Calculated properties

Calculations on a (001)-oriented MgCo4Ge6 surface [I-42m] (12.9 Å film) with r²SCAN yield a vacuum work function of 5.0 eV.
Calculations on a (10-10)-oriented Hf3RhCo2Al3 surface [P-62m] (5.9 Å film) with HSE yield a vacuum work function of 3.6 eV.